Within r2SCAN+rVV10, a surface W atom (bonded to O and 10 W, and to 2 O of the adsorbate; 1.1 Å below the adsorbate-free surface's top heavy atom) beside reacted RuO4 (split into O2Ru (on W) and 2 × O (on W)) on W(110), with half a layer of O in threefold hollows (2×1) (coverage 0.88 per nm²) (remark: other products may be lower) is found to have a bond distance R(W–O) of 2.07 Å, a shortest W–W bond length of 2.67 Å, a longest W–W bond length of 3.25 Å, a closest W–O contact distance to the adsorbate of 2.00 Å and a largest W(surface)–O(adsorbate) bond distance of 2.15 Å.